Calculated properties

amorphous Ta₂O₅ with 4.7 OH/nm², reaction [C2H5O]* + Hf(NMe2)4 → NMe2* + [C2H5O]Hf(NMe2)3 (Hf(NMe2)4 = tetrakis(dimethylamido)hafnium) at a full inhibitor layer of ethanol (bound by EtOH + OH* → C2H5O* + H2O; 4.7 per nm²), 1.27 nm² cell, gas at 10 Pa
functional: transition-state theory on HSE06-D3(BJ)//r²SCAN+rVV10
remark: not checked against measurements; from a constrained structure, not a true saddle; in the adsorbed product the ligand only bridges to the surface; one patch of a glass that a learned potential made; the products lie above the transition state; the slab has a lower form; with estimated vibrations
log10 of the reverse rate constant in s⁻¹ at 250 °C: 3.6

a-GaZnO (Ga:Zn = 1:1), Zn atom (neighbours O at 1.88, 1.98, 1.99 and 2.05 Å; nearest metal Zn at 2.83 Å; 4.65 Å from the defect) at an O vacancy (charge +1; the missing O was bonded to 1 Ga and 3 Zn; nearest metals Zn at 1.6 Å, Zn at 1.7 Å, Zn at 2.4 Å, Ga at 3.1 Å and Ga at 3.3 Å)
functional: DFT-r2SCAN
remark: a learned potential made the glass; this form is never the stable one in HSE06
s contribution to the local spin moment in the PAW sphere: 0.002 electrons
p-orbital spin population in the atom's PAW sphere: 0.002 electrons
l = 2 spin population in the atom's PAW augmentation sphere: 0.001 electrons

the aqueous cleavage of the Si-C bond of Si(CH3)2(OH)-CH3 (a cluster model of a low-k organosilicate) by OH⁻, 3 further explicit waters, etchant at 1 mol/L, direct path with no adduct
functional: LC-ωPBE-D3(BJ)/SMD//B3LYP-D4
remark: this method missed its lab check; the change with temperature is unreliable; B3LYP-D4 and ωB97M-V disagree, so the saddle may be misplaced
lg(k/s⁻¹) per bond from Eyring theory at 80 °C and c(etchant) = 1 mol/L: -12.4

wurtzite-phase Al₀.₆₇Sc₀.₃₃N(0001) capacitor with SrO-terminated SrRuO₃(001) top and bottom electrodes shorted together, 8 cation planes thick, ordered alloy with zigzag chains of the rarer cation, cubic perovskite SrRuO3 strained to fit the film, abrupt single-domain model, polarity named as it started, at the interface that the polarization points toward
functional: r²SCAN+rVV10
remark: not checked against measurements; the electrode is strained by up to 6.2%; the film didn't stay uniform, so its phase and any polarization are only the starting ones; an electrode reconstructed
areal number density of film N to electrode Sr contacts: 6.0 per nm²
shortest contact distance between film N and electrode Sr atoms: 2.88 Å
average N(film)–Sr(electrode) contact distance: 3.08 Å
areal number density of film Al to electrode Sr contacts: 12.1 per nm²
shortest contact distance between film Al and electrode Sr atoms: 3.10 Å
average Al(film)–Sr(electrode) contact distance: 3.36 Å